Calculated properties

crystal; case; method; remark; result
BCl3 adsorbed on the clean RuO2(110) surface; molecular adsorbate, areal density 0.85 nm⁻²; vdW-DF2; "the same calculation in r2SCAN+rVV10 missed its lab check; at best metastable, as a reacted form is lower in r2SCAN+rVV10"; E_ads (negative for stable adsorption) -1.05 eV
hexafluorobutadiene adsorbed on hydroxylated wurtzite ZnO(0001), with 5.6 bridging OH per nm²; molecular adsorbate, areal density 0.92 nm⁻²; r2SCAN+rVV10; "not checked against measurements; the slab has an unscreened polarization field; a bond of the surface opens"; E_ads (negative for stable adsorption) -2.60 eV
SiH(CH3)3 adsorbed on the Ru(0001) surface precovered with 11.8 × 10^14 F atoms/cm²; periodic surface cell of 1.02 square nanometres; r2SCAN+rVV10//rev-vdW-DF2; the same calculation in rev-vdW-DF2 missed its lab check on clean surfaces; adsorption energy (negative values indicate binding) -0.98 eV
SiClI3 adsorbed on Mo/Si-terminated tetragonal MoSi2(110); -; r2SCAN+rVV10//rev-vdW-DF2; the same calculation in rev-vdW-DF2 missed its lab check; "adsorption energy (negative values indicate binding) -3.00 eV; ΔE_form (ref. HCl(g), SiH4(g), HI(g), H2(g)) -5.86 eV"
Al(N(CH3)2)2F/RuAl(110) (Al/Ru termination); -; optB88-vdW//rev-vdW-DF2; the same calculation in rev-vdW-DF2 missed its lab check; "adsorption energy (negative values indicate binding) -2.90 eV; formation energy E_f with respect to solid aluminum and gaseous CH4, NH3, HF and H2 -1.27 eV"
enol of pentane-2,4-dione adsorbed on the clean (110) face of InAs; molecular adsorbate, areal density 0.64 nm⁻²; RPBE-D3//r2SCAN+rVV10; the same calculation in r2SCAN+rVV10 missed its lab check; E_ads (negative for stable adsorption) -0.71 eV
Rh(MeCp)(chd) adsorbed on Rh(211) precovered with 11.2 H per nm²; 1.78 nm² cell, chd: 1,3-cyclohexadiene; r2SCAN+rVV10//rev-vdW-DF2; "the same calculation in rev-vdW-DF2 missed its lab check on clean surfaces; an adsorbate's ring lies on the surface, and has nearly left its metal; the slab's lower magnetic state isn't used"; "adsorption energy (negative values indicate binding) -3.06 eV; adsorption energy relative to that on the clean surface (positive = destabilized) 0.64 eV"
MoH2Cp2 adsorbed on Mo(321) precovered with 6.6 CO per nm²; 1.67 nm² cell; rev-vdW-DF2; "this method missed its lab check on clean surfaces; an adsorbate's ring lies on the surface, and has nearly left its metal"; adsorption energy (negative values indicate binding) -3.55 eV
O3 adsorbed on the (211) surface of iridium precovered with 1.6 hfac per nm²; 1.82 nm² cell, hfac: hexafluoroacetylacetonate; optB88-vdW//rev-vdW-DF2; "the same calculation in rev-vdW-DF2 missed its lab check on clean surfaces; an adsorbed state may be short-lived; only a state on top of the layer, and a chemisorbed one may have been missed; it may split as it lands"; adsorption energy (negative values indicate binding) -0.30 eV
RuCp2 adsorbed on bare β-Si3N4(10-10); molecular adsorbate, areal density 0.76 nm⁻²; ωB97M-V//r2SCAN+rVV10; not checked against measurements; E_ads (negative for stable adsorption) -1.94 eV
XeF2 on fluorinated cubic bixbyite Y2O3(111) with F_br at 3.1 nm⁻²; molecular adsorbate, areal density 0.52 nm⁻²; ωB97M-V//r2SCAN+rVV10; "not checked against measurements; at best metastable, as a reacted form is lower in r2SCAN+rVV10"; E_ads (negative for stable adsorption) -0.78 eV
N adatom on clean Ni(100); adsorbate density 1.04 nm^-2; RPBE; the same calculation in r2SCAN+rVV10 missed its lab check; "E_ads (negative for stable adsorption) -5.66 eV; adsorption energy relative to ½ N2 -0.59 eV"
SiH3CH3_ad on the mixed Co–Si termination of CoSi(100) already covered by Si adatoms at an areal density of 13.7 nm⁻²; periodic surface cell of 1.17 square nanometres; RPBE//rev-vdW-DF2; the same calculation in rev-vdW-DF2 missed its lab check on clean surfaces; adsorption energy (negative values indicate binding) 0.19 eV
H2 on MnP-type RhSi(011) (axes b < a < c), Si termination, precovered with 8.8 Cl per nm²; periodic surface cell of 1.58 square nanometres; r2SCAN+rVV10//rev-vdW-DF2; the same calculation in rev-vdW-DF2 missed its lab check on clean surfaces; adsorption energy (negative values indicate binding) -0.22 eV
N(CH3)3 adsorbed on Al-terminated NiAl(100); -; optB88-vdW//rev-vdW-DF2; the same calculation in rev-vdW-DF2 missed its lab check; "adsorption energy (negative values indicate binding) -1.25 eV; E_form (ref. CH4(g), NH3(g), H2(g)) 1.37 eV"
WF6 on F-capped TiN(111), one full F layer on the next layer's N sites; molecular adsorbate, areal density 1.08 nm⁻²; rev-vdW-DF2; "not checked against measurements; an idealized termination"; E_ads (negative for stable adsorption) -0.31 eV